{"formula": "bare Ru(0001) slab", "case": "reaction Ru(acac)2(CO)2 → Ru(acac)2(CO)* + CO* (Ru(acac)2(CO)2 = bis(acetylacetonato)dicarbonylruthenium) at a full inhibitor layer of butanethiol (bound by BuSH → C4H9S* + ½ H2; 5.7 per nm²), A = 1.57 nm² per cell", "xc": "rev-vdW-DF2//r2SCAN+rVV10", "remark": "not checked against measurements; a surface atom is drawn up, over an unknown barrier; from a constrained structure, not a true saddle", "ΔE_TS (vs. separated reactants) [eV]": 5.60, "activation energy E_a referenced to the adsorbed state [eV]": 6.12, "E_TS(inhibited) − E_TS(uninhibited), each at its best site [eV]": 8.60}
{"formula": "bare TiN(100)", "case": "reaction [C6H4N3]* + Mo(CO)6 → [C6H4N3]Mo(CO)5* + CO at a full inhibitor layer of benzotriazole (bound by benzotriazole → C6H4N3* + ½ H2; 5.0 per nm²), 1.78 nm² cell, gas at 10 Pa", "xc": "transition-state theory on optB88-vdW//r2SCAN+rVV10", "remark": "not checked against measurements; from a constrained structure, not a true saddle; the final products' energy is unknown; with estimated vibrations", "log10(net TOF / s⁻¹) at 150 °C, without competing reactions": -75.3, "log10(net TOF / s⁻¹) at 250 °C, without competing reactions": -61.3, "log10(net TOF / s⁻¹) at 350 °C, without competing reactions": -51.7}
{"formula": "bare Co(0001) slab", "case": "tetrakis(dimethylamido)hafnium adsorbed on a full inhibitor layer of butanal (bound by butanal → C4H7O* + ½ H2; 6.1 per nm²), A = 1.47 nm² per cell", "xc": "r2SCAN+rVV10", "min. d(H···H) between adsorbate and inhibitor [Å]": 2.14, "vertical position of the precursor's Hf atom relative to the topmost non-hydrogen atom of the unperturbed layer, positive above [Å]": 4.2, "q_Bader of the adsorbed molecule [e]": 0.01}
{"formula": "bare Cu(110)", "case": "reaction MoO2Cl2 → MoO2Cl* + Cl*, 1.08 nm² cell", "xc": "r2SCAN+rVV10", "remark": "not checked against measurements; a structure isn't fully relaxed", "ΔE_r for forming the adsorbed products from the non-interacting reactants, with the surface annealed [eV]": -3.12}
{"formula": "distorted cubic TaN(100), bare", "case": "reaction Hf(OiPr)4 → Hf(OiPr)3* + OiPr* (Hf(OiPr)4 = tetraisopropoxohafnium), A = 1.54 nm² per cell", "xc": "optB88-vdW//r2SCAN+rVV10", "remark": "r2SCAN+rVV10 missed its lab check on barriers; a structure isn't fully relaxed; its electronic state is in doubt; the ideal slab's distortion is peculiar to this cell", "activation energy E_a referenced to the adsorbed state [eV]": 1.80, "ΔE_TS (vs. separated reactants) [eV]": -2.70}
{"formula": "dimerized Si(100)-(2×1) surface saturated with one H atom per dimer atom", "case": "bis(tert-butylimido)bis(dimethylamido)molybdenum adsorbed, supercell area 2.36 nm², p_gas = 10 Pa", "xc": "transition-state theory on ωB97M-V//r2SCAN+rVV10", "remark": "not checked against measurements", "log10(equilibrium coverage) of the molecularly adsorbed species at 250 °C, as a fraction of sites and with reactions neglected": -8.4}
{"formula": "amorphous MoO3 with 4.1 OH per nm² (a model of molybdenum's native oxide), carrying the product of O-H* + Ru(tmm)(CO)3 → O-Ru(CO)3(tmm·H)*", "case": "H2 adsorbed, A = 1.46 nm² per cell", "xc": "optB88-vdW//r2SCAN+rVV10", "remark": "not checked against measurements; one patch of a glass that a learned potential made", "non-dissociative adsorption energy (negative if bound) [eV]": -0.21}
{"formula": "a-Al2O3 (7.2 OH/nm²)", "case": "reaction C6H12BO3* + H* → C6H13BO3 at a full inhibitor layer of pinacolborane (bound by HBpin + H* → BC6H12O2* + H2; 2.7 per nm²), A = 1.11 nm² per cell", "xc": "transition-state theory on rev-vdW-DF2//r2SCAN+rVV10", "remark": "r2SCAN+rVV10 missed its lab check on layers' densities and losses; one patch of a glass that a learned potential made; the slab has a lower form", "log10(net TOF / s⁻¹) at 150 °C, without competing reactions": 4.9, "log10(net TOF / s⁻¹) at 250 °C, without competing reactions": 7.4, "log10(net TOF / s⁻¹) at 350 °C, without competing reactions": 8.7, "log10(net TOF / s⁻¹) at 450 °C, without competing reactions": 9.3}